Simulation summary

Formula  Space group  System  Functional  Remark  Surface energy per unit area [J/m^2]
Ge5SSe2Te2  Cm  (010) surface, 6.0 Å film  DFT (PBEsol)  doubtful: the cell's symmetry or starting geometry may have kept it from a lower structure  0.4
tetragonal ordered Ta0.5Nb0.5Se4  P422  (1 0 0) surface plane, 5.9 Å thick layer  SevenNet-l3i5 (machine-learned potential)  -  -0.1
HfCoNiSi2  I-4m2  (100) surface, 3.7 Å film  DFT (PBE)  doubtful: it includes the strain energy of another functional's geometry  2.3
L12 Fe3Ni  Pm-3m  (111) surface, 6.0 Å film  DFT (PBE)  doubtful: it includes the strain energy of another functional's geometry  2.1
trigonal TaNbC  P3m1  (11-20) surface plane, 4.7 Å thick layer  DFT (PBE)  doubtful: it includes the strain energy of another functional's geometry  3.2
CaC2-I  I4/mmm  (110) surface, 16.2 Å film  SevenNet-l3i5 (machine-learned potential)  -  0.3
Ti2NbN3  I4/mmm  (001) surface, 19.2 Å film  PET-OMat-S (machine-learned potential)  -  1.2
PdNi  Pmmn  (100) surface, 9.4 Å film  DFT (PBE)  -  1.8